DFT results

Li2VNbO6 (R3, No. 146) was studied in revPBE, where its formation energy equals -2.37 eV per atom.